First-principles data

When V3OF11 in P1 is calculated with r2SCAN+U+rVV10, the Curie–Weiss temperature is -14 K and the magnon energy bandwidth is 15 meV.